Computed values

Formula & Symmetry & System & Method & Remark & Result \\
\hline
Si2N2O & Cmc21 & Al on Si's site next to B on Si's site, in its lowest form at each charge & DD-r2SCAN & the supercell may bias an open shell's anisotropy; not checked against measurements & formation energy shift per percent of tensile biaxial (001) strain, q = -1, at E$_{F}$ = E$_{V}$ 15 meV/%; ∂E$_{form}$/∂ε for [100] uniaxial loading with free lateral relaxation, tensile strain positive, charge -1, Fermi energy at the VBM -15 meV/% \\
monoclinic HfO$_{2}$ & P2$_{1}$/c, no. 14 & Hf-site Sc adjacent to Hf-site Si, minimum-energy configuration at every charge state & DD-r2SCAN & the supercell may bias an open shell's anisotropy; not checked against measurements & formation energy shift per percent of tensile biaxial (001) strain, q = -2, at E$_{F}$ = E$_{V}$ -69 meV/%; ∂E$_{form}$/∂ε for [100] uniaxial loading with free lateral relaxation, tensile strain positive, charge -2, Fermi energy at the VBM -141 meV/% \\
rhombohedral AlLaO$_{3}$ & R$\bar{3}$c, no. 167 & Al-site Mg adjacent to Al-site Si, minimum-energy configuration at every charge state & HSEsol & rough, as the host's stress is far from linear; the supercell may bias an open shell's anisotropy; not checked against measurements & formation energy shift per percent of tensile biaxial (001) strain, q = +1, at E$_{F}$ = E$_{V}$ -100 meV/%; rate of change of the formation energy with uniaxial-stress tensile strain along [100], q = +1, Fermi energy at the valence band edge, lowest value over orientations -26 meV/%; max. dE_f/dε over orientations (uniaxial stress ∥ [100], tensile ε > 0, q = +1, E$_{F}$ = E$_{VBM}$) -10 meV/% \\
zircon-type HfO$_{4}$Si & - & Hf-site La adjacent to an O vacancy, minimum-energy configuration at every charge state & DD-r2SCAN & the supercell may bias an open shell's anisotropy; not checked against measurements & formation energy shift per percent of tensile biaxial (001) strain, q = -2, at E$_{F}$ = E$_{V}$ -213 meV/%; rate of change of the formation energy with uniaxial-stress tensile strain along [100], q = -2, Fermi energy at the valence band edge, lowest value over orientations -152 meV/%; max. dE_f/dε over orientations (uniaxial stress ∥ [100], tensile ε > 0, q = -2, E$_{F}$ = E$_{VBM}$) -50 meV/% \\
beta-Ga$_{2}$O$_{3}$ & - & Ga-site Ca adjacent to Ga-site Zn, minimum-energy configuration at every charge state & r2SCAN meta-GGA & the supercell may bias an open shell's anisotropy; not checked against measurements & formation energy shift per percent of tensile biaxial (001) strain, q = -1, at E$_{F}$ = E$_{V}$ -304 meV/%; ∂E$_{form}$/∂ε for [100] uniaxial loading with free lateral relaxation, tensile strain positive, charge -1, Fermi energy at the VBM -77 meV/% \\
alpha-Al$_{2}$O$_{3}$ & R$\bar{3}$c, no. 167 & Al-site Hf adjacent to an Al vacancy, minimum-energy configuration at every charge state & r2SCAN meta-GGA & the supercell may bias an open shell's anisotropy; not checked against measurements & formation energy shift per percent of tensile biaxial (001) strain, q = -1, at E$_{F}$ = E$_{V}$ -278 meV/%; rate of change of the formation energy with uniaxial-stress tensile strain along [100], q = -1, Fermi energy at the valence band edge, lowest value over orientations -131 meV/%; max. dE_f/dε over orientations (uniaxial stress ∥ [100], tensile ε > 0, q = -1, E$_{F}$ = E$_{VBM}$) -34 meV/% \\
O$_{4}$SiZr & I4$_{1}$/amd, no. 141 & Zr-site Y adjacent to Zr-site Y, minimum-energy configuration at every charge state & HSEsol & the spin is unsure; the supercell may bias an open shell's anisotropy; not checked against measurements & strain derivative of the formation energy in charge state 0 under tensile biaxial strain in the (001) plane -348 meV/%; dE_f/dε for uniaxial stress ∥ [100] (ε > 0 in tension, q = 0, min. over orientations) -209 meV/%; strain derivative of the defect formation energy for uniaxial stress along [100] (tensile strain positive), charge state 0, maximum over defect orientations -121 meV/% \\
hexagonal La$_{2}$O$_{3}$ & - & La-site Hf adjacent to La-site Y, minimum-energy configuration at every charge state & HSE06 hybrid DFT & the supercell may bias an open shell's anisotropy; not checked against measurements & strain derivative of the formation energy in charge state 0 under tensile biaxial strain in the (001) plane 170 meV/%; dE_f/dε for uniaxial stress ∥ [100] (ε > 0 in tension, q = 0, min. over orientations) -7 meV/%; strain derivative of the defect formation energy for uniaxial stress along [100] (tensile strain positive), charge state 0, maximum over defect orientations 51 meV/% \\
bixbyite In2O3 & Ia-3 & F on O's site next to Zn on In's site, in its lowest form at each charge & HSE06 hybrid DFT & the supercell may bias an open shell's anisotropy; not checked against measurements & biaxial strain coefficient of the defect formation energy ((001) plane, tensile positive), lowest value over all orientations, charge state +1, Fermi energy at the valence-band edge -16 meV/%; largest (most positive) strain derivative of the formation energy among defect orientations, (001) biaxial tension, charge state +1, Fermi level at the valence band maximum 77 meV/%; rate of change of the formation energy with uniaxial-stress tensile strain along [110], q = +1, Fermi energy at the valence band edge, lowest value over orientations -18 meV/%; max. dE_f/dε over orientations (uniaxial stress ∥ [110], tensile ε > 0, q = +1, E$_{F}$ = E$_{VBM}$) 65 meV/% \\
HfZrO4 & Pc & Ta on Hf's site next to a vacancy of O, an ordered alloy, in its lowest form at each charge & r2SCAN meta-GGA & the supercell may bias an open shell's anisotropy; not checked against measurements & strain derivative of the formation energy in charge state 0 under tensile biaxial strain in the (001) plane 48 meV/%; ∂E$_{form}$/∂ε for [100] uniaxial loading with free lateral relaxation, tensile strain positive, charge 0 21 meV/% \\
α-quartz O$_{2}$Si & P3$_{2}$21, no. 154 & Si-site B adjacent to Si-site Ga, minimum-energy configuration at every charge state & HSE06 hybrid DFT & the supercell may bias an open shell's anisotropy; not checked against measurements & formation energy shift per percent of tensile biaxial (001) strain, q = -1, at E$_{F}$ = E$_{V}$ 11 meV/%; rate of change of the formation energy with uniaxial-stress tensile strain along [100], q = -1, Fermi energy at the valence band edge, lowest value over orientations -21 meV/%; max. dE_f/dε over orientations (uniaxial stress ∥ [100], tensile ε > 0, q = -1, E$_{F}$ = E$_{VBM}$) 34 meV/% \\
monoclinic ZrO2 & P21/c & F on O's site next to Y on Zr's site, in its lowest form at each charge & HSE06 hybrid DFT & the supercell may bias an open shell's anisotropy; not checked against measurements & formation energy shift per percent of tensile biaxial (001) strain, q = +1, at E$_{F}$ = E$_{V}$ -93 meV/%; ∂E$_{form}$/∂ε for [100] uniaxial loading with free lateral relaxation, tensile strain positive, charge +1, Fermi energy at the VBM -24 meV/% \\
tetragonal rutile O$_{2}$Sn & - & Sn-site Ni, minimum-energy configuration at every charge state & HSE06 hybrid DFT & the spin is unsure; the supercell may bias an open shell's anisotropy; not checked against measurements & formation energy shift per percent of tensile biaxial (001) strain, q = -1, at E$_{F}$ = E$_{V}$ 58 meV/%; ∂E$_{form}$/∂ε for [100] uniaxial loading with free lateral relaxation, tensile strain positive, charge -1, Fermi energy at the VBM 12 meV/% \\
Cu$_{2}$O & Pn$\bar{3}$m, no. 224 & O-site N adjacent to O-site N, minimum-energy configuration at every charge state & DD-r2SCAN & the spin is unsure; the supercell may bias an open shell's anisotropy; not checked against measurements & (dE_f/dε_∥)_min over orientations, (001) biaxial strain, tension positive, q = 0 -15 meV/%; (dE_f/dε_∥)_max over orientations, (001) biaxial strain, tension positive, q = 0 41 meV/%; dE_f/dε for uniaxial stress ∥ [110] (ε > 0 in tension, q = 0, min. over orientations) -8 meV/%; strain derivative of the defect formation energy for uniaxial stress along [110] (tensile strain positive), charge state 0, maximum over defect orientations 12 meV/% \\
CaF$_{2}$ & Fm$\bar{3}$m, no. 225 & F-site O adjacent to a F vacancy, minimum-energy configuration at every charge state & DD-r2SCAN & the supercell may bias an open shell's anisotropy; not checked against measurements & biaxial strain coefficient of the defect formation energy ((001) plane, tensile positive), lowest value over all orientations, charge state +1, Fermi energy at the valence-band edge -28 meV/%; largest (most positive) strain derivative of the formation energy among defect orientations, (001) biaxial tension, charge state +1, Fermi level at the valence band maximum -25 meV/%; rate of change of the formation energy with uniaxial-stress tensile strain along [110], q = +1, Fermi energy at the valence band edge, lowest value over orientations -15 meV/%; max. dE_f/dε over orientations (uniaxial stress ∥ [110], tensile ε > 0, q = +1, E$_{F}$ = E$_{VBM}$) 2 meV/% \\
MgO & - & Mg-site Ga adjacent to O-site N, minimum-energy configuration at every charge state & HSE06 hybrid DFT & the pair may not be bound; the supercell may bias an open shell's anisotropy; not checked against measurements & biaxial strain coefficient of the defect formation energy ((001) plane, tensile positive), lowest value over all orientations, charge state +2, Fermi energy at the valence-band edge -100 meV/%; largest (most positive) strain derivative of the formation energy among defect orientations, (001) biaxial tension, charge state +2, Fermi level at the valence band maximum -68 meV/%; rate of change of the formation energy with uniaxial-stress tensile strain along [110], q = +2, Fermi energy at the valence band edge, lowest value over orientations -48 meV/%; max. dE_f/dε over orientations (uniaxial stress ∥ [110], tensile ε > 0, q = +2, E$_{F}$ = E$_{VBM}$) -32 meV/% \\
cubic O$_{3}$Sc$_{2}$ & Ia$\bar{3}$, no. 206 & Sc-site Al adjacent to Sc-site Zr, minimum-energy configuration at every charge state & DD-r2SCAN & the supercell may bias an open shell's anisotropy; not checked against measurements & (dE_f/dε_∥)_min over orientations, (001) biaxial strain, tension positive, q = 0 62 meV/%; (dE_f/dε_∥)_max over orientations, (001) biaxial strain, tension positive, q = 0 77 meV/%; dE_f/dε for uniaxial stress ∥ [110] (ε > 0 in tension, q = 0, min. over orientations) 18 meV/%; strain derivative of the defect formation energy for uniaxial stress along [110] (tensile strain positive), charge state 0, maximum over defect orientations 38 meV/% \\
rutile GeO$_{2}$ & - & Ge-site Tc, minimum-energy configuration at every charge state & r2SCAN meta-GGA & the supercell may bias an open shell's anisotropy; not checked against measurements & strain derivative of the formation energy in charge state 0 under tensile biaxial strain in the (001) plane -77 meV/%; ∂E$_{form}$/∂ε for [100] uniaxial loading with free lateral relaxation, tensile strain positive, charge 0 -20 meV/% \\